Co2AlSi (Fm-3m), pair: Al Si | a learned potential, in random cells that it relaxed and DFT didn't | ordering energy by a learned potential, in cells that it relaxed and DFT didn't: 4 meV per atom